First-principles data

Q: What does DFT (r2SCAN) give for Nb incorporated on the Sr sublattice in perovskite SrFeO₃ (1 of 8 replaced) (remark: doubtful)?
A: The spin polarisation near the Fermi level is 6.90 %.

Q: What does DFT-PBEsol give for a neutral Ta vacancy in TaV2Fe3 in P4/mmm (24-atom cell)?
A: The spin polarisation near the Fermi level is 1.28 %, the total spin moment per cell is 1.435 μ_B and the largest local spin magnetic moment μ_spin is 0.230 μ_B.

Q: What does DFT (r2SCAN) give for a neutral vacancy on the Br sublattice in Rb₂VCl₅Br in I4mm (36-atom host supercell)?
A: The spin polarisation near the Fermi level is 99.87 % and the total spin moment per cell is 5 μ_B.

Task: estimate the HSEsol result for Fe substituting for Cu in CuIn5 in I4/mcm (1 in 4).
Answer: spin polarisation near the Fermi level -3.38 %, total spin moment per cell 1.955 μ_B and largest local spin magnetic moment μ_spin 2.842 μ_B

Task: estimate the DFT (r2SCAN) result for a neutral vacancy on the Mn sublattice (site 1 of 2) in Sr₃Mn₂FeO₉ in P3m1 (45-atom host supercell).
Answer: spin polarisation near the Fermi level -44.63 %, total spin moment per cell 6.999 μ_B and largest local spin magnetic moment μ_spin 2.532 μ_B

Q: What does DFT (r2SCAN) give for the (10-10) surface of Li3NdBi2 in P-3m1 (4.0 Å film) (remark: doubtful)?
A: The spin polarisation near the Fermi level is 35.39 %.

Q: What does DFT-PBEsol give for the MnFe₂PdNi₂(110) surface in P4/mmm (3.7 Å thin film) (remark: doubtful)?
A: The spin polarisation near the Fermi level is -48.55 %.

Q: What does r2SCAN+rVV10 give for the neutral vanadium self-interstitial in Mo₃VS₆Se₂ in Cm (24-atom host supercell)?
A: The spin polarisation near the Fermi level is 12.94 %, the total spin moment per cell is 2.775 μ_B and the largest local spin magnetic moment μ_spin is 2.152 μ_B.

Q: What does DFT (r2SCAN) give for the YMnAu₄(110) surface in P4/mmm (7.5 Å thin film) (remark: doubtful)?
A: The spin polarisation near the Fermi level is -28.42 %.

Q: What does DFT-PBEsol give for the PtNi₂(010) surface in Cmcm (11.0 Å thin film) (remark: doubtful)?
A: The spin polarisation near the Fermi level is -63.67 %.

Q: What does WC give for the (101) surface of NaFeP in P4/nmm (9.8 Å film) (remark: doubtful: the result may owe much to the strain of another method's geometry)?
A: The spin polarisation near the Fermi level is -31.86 %.

Q: What does DFT-PBEsol give for the MnAgAl₂(110) surface in P4/mmm (3.9 Å thin film)?
A: The spin polarisation near the Fermi level is -24.42 % and the largest local spin magnetic moment μ_spin is 3.067 μ_B.

Task: estimate the r2SCAN+rVV10 result for the VSnS₄(110) surface in Imma (9.8 Å thin film) (remark: doubtful).
Answer: spin polarisation near the Fermi level 42.79 %

Q: What does DFT (r2SCAN) give for a neutral O vacancy (next to 2 Ni and 1 Te) in Ag3Ni3TeO8 in C2/m (30-atom cell) (remark: doubtful: the average over energy may be far from the value at the Fermi level itself, and can even change the other way)?
A: The spin polarisation near the Fermi level is 86.41 %.

Task: estimate the MVS result for the VSiSb(100) surface in P4/nmm (5.3 Å thin film).
Answer: spin polarisation near the Fermi level -43.84 % and largest local spin magnetic moment μ_spin 1.788 μ_B

Q: What does r2SCAN+rVV10 give for the MnAu₂Zn(110) surface in Fm3̄m (4.4 Å thin film) (remark: doubtful)?
A: The spin polarisation near the Fermi level is -22.59 %.

Q: What does hybrid DFT (HSE06) give for the PdNiAu₆(100) surface in I4/mmm (4.0 Å thin film) (remark: doubtful)?
A: The spin polarisation near the Fermi level is 1.89 %.

Task: estimate the DFT-PBEsol result for the ErCrO₄(001) surface in I4₁/a (5.6 Å thin film) (remark: doubtful: differences from other cells or methods may come from unequal k-meshes, smearings or other settings).
Answer: spin polarisation near the Fermi level -49.63 %

Task: estimate the r2SCAN+rVV10 result for Co incorporated on the Cu sublattice (site 1 of 2) in Ba₂YCu₄O₈ in Cmmm (x_Co = 12.5%).
Answer: spin polarisation near the Fermi level -12.98 %, total spin moment per cell 3.022 μ_B and largest local spin magnetic moment μ_spin 1.746 μ_B

Q: What does hybrid DFT (HSE06) give for the LaRuFeP₂(100) surface in I4̄m2 (3.9 Å thin film)?
A: The spin polarisation near the Fermi level is -11.73 % and the largest local spin magnetic moment μ_spin is 2.536 μ_B.

Q: What does DFT-PBEsol give for Pd incorporated on the Rh sublattice in RhCo₂ in Fd3̄m (1 of 8 replaced) (remark: doubtful: the average over energy may be far from the value at the Fermi level itself, and can even change the other way)?
A: The spin polarisation near the Fermi level is -69.13 %.

Q: What does DFT (r2SCAN) give for Ge incorporated on the Ni sublattice (site 1 of 3) in MgNi₂O₄ in C2/m (1 of 8 replaced)?
A: The spin polarisation near the Fermi level is 94.88 %, the total spin moment per cell is 8 μ_B and the largest local spin magnetic moment μ_spin is 1.613 μ_B.

Q: What does DFT (r2SCAN) give for Y substituting for Ir (site 2 of 2) in FeIr3 in P4/mmm (1 in 24) (remark: doubtful: the result may have an error that comes from the set-up or the analysis)?
A: The spin polarisation near the Fermi level is -3.92 % and the total spin moment per cell is 0.440 μ_B.

Q: What does hybrid DFT (HSE06) give for Mg₈MnNi₁₅ in R3̄m (remark: doubtful)?
A: The spin polarisation near the Fermi level is -2.58 %.

Task: estimate the DFT (r2SCAN) result for the (10-11) surface of ScCr6Ge6 in P6/mmm (7.6 Å film) (remark: doubtful).
Answer: spin polarisation near the Fermi level -8.38 % and largest local spin magnetic moment μ_spin 3.072 μ_B

Q: What does DFT-PBEsol give for the (100) surface of CaCoMnGe2 in I-4m2 (5.9 Å film) (remark: doubtful)?
A: The spin polarisation near the Fermi level is -13.47 %.

Q: What does DFT (r2SCAN) give for Cl substituting for O in CaLa2CrO6 in R-3 (1 in 18)?
A: The spin polarisation near the Fermi level is 100 %, the total spin moment per cell is 7 μ_B and the largest local spin magnetic moment μ_spin is 2.220 μ_B.

Q: What does vdW-DF-cx give for the MnNi₅(100) surface in Cmmm (7.0 Å thin film) (remark: doubtful)?
A: The spin polarisation near the Fermi level is -52.26 %.

Task: estimate the DFT-PBEsol result for Co incorporated on the Rh sublattice in Ba₃CaRh₂O₉ in P3̄m1 (1 of 4 replaced).
Answer: spin polarisation near the Fermi level -30.73 %

Task: estimate the hybrid DFT (HSE06) result for a neutral O vacancy in GdSnO in P4/nmm (24-atom cell).
Answer: spin polarisation near the Fermi level 14.37 % and largest local spin magnetic moment μ_spin 6.973 μ_B

Q: What does DFT (r2SCAN) give for the La₂CoNiO₆(112̄0) surface in R3̄ (8.1 Å thin film) (remark: doubtful)?
A: The spin polarisation near the Fermi level is -23.05 %.

Q: What does DFT (r2SCAN) give for Fe incorporated on the Cu sublattice in Ba₂CuZn in P6₃/mmc (1 of 8 replaced) (remark: doubtful)?
A: The spin polarisation near the Fermi level is 1.96 % and the total spin moment per cell is 2.765 μ_B.